Simulation summary

crystal; space group; case; method; remark; result
tetrataenite (NiFe); -; [100] axis strained uniaxially by -1.5%; EAM (force field); without LO-TO splitting; maximum zone-center phonon frequency (no LO-TO splitting) 504 cm^-1
Cs2NaRhI4Br2; C2/m; -; r2SCAN; -; ΔH_f -1.38 eV/atom
WMoSi3C5; R3m; -; LDA; -; computed band-gap energy 0.00 eV
Fe2AlSi; P4/mmm; under biaxial strain of -3.6% in the (100) plane; r2SCAN; -; lowest ω_opt(Γ) (< 0 if imaginary) 237.4 cm^-1
BeLiVO4; I-4; -; r2SCAN+D3(BJ); -; ΔH_f -2.65 eV/atom
Mg3ZnO4; P-6m2; +2% uniaxial strain along [11-20]; r2SCAN+D3(BJ); -; computed band-gap energy 2.98 eV
Ti6RuAlC4; P-6m2; -; PBEsol; without LO-TO splitting; maximum zone-center phonon frequency (no LO-TO splitting) 675 cm^-1
AgCu3; Pmmm; lattice parameters set to NiCu3 values; r2SCAN; -; computed band-gap energy 0.00 eV
CrB-type yttrium monosilicide; -; [100] axis strained uniaxially by +1.6%; r2SCAN; -; "near-Fermi-level density of states (DOS, window half-width ≈ 0.2 eV) 0.475 states/eV per atom; average v_F 4.784 10⁵ m/s; strain energy E_s 2.469 meV/atom; uniaxial stress (+ tensile, − compressive) 2.297 GPa"
TiP4; C2/m; -; HSE06; doubtful: it includes the strain energy of another functional's geometry; ΔH_f -0.43 eV/atom
CuBiOTe; P4/nmm; -; HSE06; -; V/N 19.5 Å^3/atom
W2CuPt; Pmmm; -; optB88-vdW; -; V/N 14.9 Å^3/atom
Pb6CdSe7; I4/mmm; -1% biaxial strain in the (110) plane; HSE06; -; "computed minimum direct band gap 0.870 eV; strain energy E_s 2.372 meV/atom; ⟨σ_∥⟩ (tension positive) -1.362 GPa"
In4Al3As2Sb5; R3m; [0001] axis strained uniaxially by +2%; PBEsol; -; V/N 30.7 Å^3/atom
Mo3Rh2Pt; P3m1; -; LDA; -; computed band-gap energy 0.00 eV
YErC4; Cmmm; lattice parameters set to LaYC4 values; PBEsol; -; "near-Fermi-level density of states (DOS, window half-width ≈ 0.2 eV) 1.324 states/eV per atom; spin polarization near the Fermi level -81.64 %; largest local magnetic moment (spin contribution) 2.463 Bohr magnetons"
ZrMoN2; P-6; -; r2SCAN+SOC; -; near-Fermi-level density of states (DOS, window half-width ≈ 0.4 eV) 0.197 states/eV per atom
Y3SbSe2; Immm; -; r2SCAN+D3(BJ); -; V/N 25.5 Å^3/atom
MgTiRhGa; F-43m; -; HSE06; -; average electron effective mass 1.30 m0
GaAlAsBi; R3m; -; r2SCAN; -; "density ρ 5.791 g/cm3; mean nearest-neighbour distance 2.554 Å; cell parameter a 4.252 Å; c-axis lattice parameter 41.83 Å; average distance from the Bi site to its 4 nearest neighbors 2.683 Å"
ordered Sn0.25Si0.75; P-3m1; lattice parameters set to GeSi3 values; r2SCAN; -; near-Fermi-level density of states (DOS, window half-width ≈ 0.2 eV) 0.088 states/eV per atom
Ta3CuAl2; Pm; -; PBEsol; -; ΔH_f -0.02 eV/atom
BeCd3ZnTe5; R3m; -; PBEsol; -; lowest ω_opt(Γ) (< 0 if imaginary) 22.61 cm^-1
Y6Co4NiPd; I4/mmm; -; r2SCAN; -; "near-Fermi-level density of states (DOS, window half-width ≈ 0.4 eV) 0.455 states/eV per atom; spin polarization near the Fermi level 21.53 %; highest Gamma-point phonon wavenumber of the calculated cell 192.2 cm^-1; largest local magnetic moment (spin contribution) 1.358 Bohr magnetons; Y3Co2Ni–Y3Co2Pd mixing energy (P4/mmm endmembers as reference) 4.618 meV/atom"